Simulation summary

compound	symmetry	system	method	remark	result	measured
Y	Fm-3m	at 6 GPa	AM05+SOC	-	electronic DOS in a window of about ±0.2 eV centered on the Fermi energy 1.269 states/eV per atom	-
Ca1 Nb2 O6 Ta1	Amm2	-3% biaxial strain parallel to (100)	DFT-PBEsol	-	electronic DOS in a window of about ±0.2 eV centered on the Fermi energy 0.432 states/eV per atom; energy relative to the unstrained structure 26.45 meV atom⁻¹; mean in-plane normal stress in the tension-positive convention -10.41 GPa	-
BaSrHgAs2	P3m1	-	DFT-r2SCAN	doubtful	electronic DOS in a window of about ±0.2 eV centered on the Fermi energy 0.079 states/eV per atom	-
C3 Si2 Sn3	Amm2	at 6 GPa	DFT-PBE	-	electronic DOS in a window of about ±0.2 eV centered on the Fermi energy 0.386 states/eV per atom	-
Fe2 Mn1	Fmmm	-	DFT-PBEsol	-	electronic DOS in a window of about ±0.2 eV centered on the Fermi energy 1.156 states/eV per atom; ⟨vF⟩ 2.949 10⁵ m/s; spin polarization near EF 49.13 %; largest atomic spin magnetic moment 2.255 Bohr magnetons	-
C1 Cu3 Se1	Pmmm	-	r²SCAN+rVV10	-	electronic DOS in a window of about ±0.2 eV centered on the Fermi energy 0.742 states/eV per atom	-
As3 F3 Ga2 In2	R3	-	DFT (LDA)	-	electronic DOS in a window of about ±0.2 eV centered on the Fermi energy 0.208 states/eV per atom	-
Au1 Br1 Cl1 In1	Amm2	-	DFT (LDA)	doubtful	electronic DOS in a window of about ±0.2 eV centered on the Fermi energy 0.114 states/eV per atom	-
Fe2 Pt3	R-3m	-	DFT (LDA)	doubtful	electronic DOS in a window of about ±0.2 eV centered on the Fermi energy 1.226 states/eV per atom	-
Nb1 Se2	-	ultrathin sheet, -1.5% in-plane biaxial strain	DFT-r2SCAN	-	electronic DOS in a window of about ±0.2 eV centered on the Fermi energy 0.860 states/eV per atom; energy relative to the unstrained structure 7.498 meV atom⁻¹; average in-plane stress (tensile positive) -2.102 N/m	-
NiCuAl2	P4mm	on the lattice of PtCuAl2	DFT-PBEsol	-	electronic DOS in a window of about ±0.2 eV centered on the Fermi energy 0.459 states/eV per atom; ⟨vF⟩ 6.554 10⁵ m/s	-
Fe3 Ni2	Fmmm	-	DFT-PBEsol	-	electronic DOS in a window of about ±0.2 eV centered on the Fermi energy 1.052 states/eV per atom; spin polarization near EF -15.42 %; largest atomic spin magnetic moment 2.402 Bohr magnetons	Fe0.6Ni0.4 (alloy, Fm-3m): ordered moment 2.44 μB (polycrystal, for Fe, 298 K, disordered, neutron scattering)
Nb1 O1 Te1	Pmn21	at 20 GPa	rSCAN	-	electronic DOS in a window of about ±0.2 eV centered on the Fermi energy 0.509 states/eV per atom	-
Ni2Au2In3Sn3	P3m1	+1.6% biaxial strain in the (10-10) plane, other dimensions held	DFT-PBE	-	electronic DOS in a window of about ±0.2 eV centered on the Fermi energy 0.351 states/eV per atom	-
TiTaC2	Pmmn	+0.8% uniaxial strain along [100]	WC	-	electronic DOS in a window of about ±0.2 eV centered on the Fermi energy 0.304 states/eV per atom	-
Hf3MoC4	Pm-3m	-	WC	-	electronic DOS in a window of about ±0.2 eV centered on the Fermi energy 0.347 states/eV per atom	-
Cr1 N2 W1	Pmm2	+1.5% [010]/[001] shear strain	DFT-PBEsol	doubtful	electronic DOS in a window of about ±0.2 eV centered on the Fermi energy 0.612 states/eV per atom; ⟨vF⟩ 3.423 10⁵ m/s; energy relative to the unstrained structure 1.555 meV atom⁻¹; shearing stress 3.668 GPa	-
ordered PbGe0.25Sn0.75	P2	uniaxial strain ∥ [001]: -1%	PBEsol+SOC	-	electronic DOS in a window of about ±0.2 eV centered on the Fermi energy 0.142 states/eV per atom	-
N2 Ta1 V1	P4/mmm	-	DFT-PBEsol	-	electronic DOS in a window of about ±0.2 eV centered on the Fermi energy 0.729 states/eV per atom; ⟨vF⟩ 4.915 10⁵ m/s	-
hexagonal close-packed Sn	-	initially HCP	DFT-r2SCAN	-	electronic DOS in a window of about ±0.2 eV centered on the Fermi energy 0.495 states/eV per atom; ⟨vF⟩ 12.89 10⁵ m/s; total energy with respect to the P63/mmc structure 225.8 meV atom⁻¹	-
Cd1 Se2 Sn1	P-6m2	at 3 GPa	rVV10	-	electronic DOS in a window of about ±0.2 eV centered on the Fermi energy 0.417 states/eV per atom	-
YPt2CdP	P4/nmm	on the lattice of YPt2InP	DFT-PBE	-	electronic DOS in a window of about ±0.2 eV centered on the Fermi energy 0.474 states/eV per atom	-
Al1 Bi3 Ga2	P-3m1	-	PBE+D3(BJ)	doubtful: the k-mesh, or the interpolation on it, may be too coarse	electronic DOS in a window of about ±0.2 eV centered on the Fermi energy 0.524 states/eV per atom	-
ordered ZrSe0.5Te1.5	P3m1	-	rev-vdW-DF2	doubtful	electronic DOS in a window of about ±0.2 eV centered on the Fermi energy 0.303 states/eV per atom	-